crystal, system, functional, remark, "isotropic HFCC (29Si) of the atom with the largest spin population, charge state 0 [MHz]"
a Si dangling bond (backed by two Si and one O) near the interface of SiO2 on Si(001), 1.3 Å into the Si from interface 1, HSE06 hybrid DFT, one site in one model; this method missed its lab check, -437.6